DFT results

a shorted capacitor of polar (Pca21) Hf0.5Zr0.5O2 (001) between O-ended RuO2(100) electrodes, 8 cation planes thick, ordered alloy, rutile RuO2 strained to fit the film, abrupt single-domain model, polarization counted from cubic fluorite, with 1/2 N added for each outermost cation at its top interface, polarized away from the top interface | RPBE on r²SCAN+rVV10 geometries (remark: not checked against measurements; sensitive to spin; sensitive to spin in the reference capacitor; the reference film became distorted at an interface) | n-type Schottky barrier shift at the top interface with respect to the stoichiometric case: -0.30 eV